DFT results

Within PBE+D3(BJ), NbPBr in P-6m2 (under -0.75% of biaxial strain in the (0001) plane) is found to have a density of states within about 0.4 eV of the Fermi level of 0.557 states/eV per atom.
A Vac_In^{0} center (site 2 of 5) in In5AlN6 in P3m1 (36-atom cell) was studied in PBEsol, where its mean outward shift of the defect site's first shell of neighbours equals 0.186 Å and its largest shift of a host atom equals 0.259 Å.